Simulation summary

compound; functional; remark; result
TiCu/GaAs(001) stack; r2SCAN; -; specific interface energy γi -0.25 J/m2
a-SiO2/InGaSb2; r2SCAN; "a learned potential made the glass; this method failed its lab check"; "insulator mass density ρ 2.308 g/cm3; ε∞ of the gate dielectric 2.179"
AuPt on a-HfSiO4; r2SCAN; a learned potential made the glass; "separated-electrode WF 5.233 eV; work per unit area to separate the interface without relaxation 0.457 J/m2"
rhombohedral RbYS2(10-14)/cubic ScNiSb(110); r2SCAN+rVV10; -; "work of interfacial separation 0.72 J/m2; shortest nearest-neighbour distance across the interface 2.42 Å; interface dipole -1.30 eV"
crystalline TaAlC2 on a-ZrO2; r2SCAN with HSE06 band edges; "a learned potential made the glass; doubtful"; φBp 3.474 eV
cubic CsF(100)/monoclinic As2Se3(010) interface; r2SCAN+rVV10 with HSE06 band edges; -; "VBM of CsF relative to As2Se3 -1.64 eV; CBM of CsF relative to As2Se3 3.74 eV"
fcc Ag(100)/cubic KHgF3(100); r2SCAN+rVV10; -; "shortest nearest-neighbour distance across the interface 2.21 Å; interface dipole -1.32 eV"
Pt5Ga3/4H-SiC(000-1) stack; r2SCAN; -; specific interface energy γi 0.81 J/m2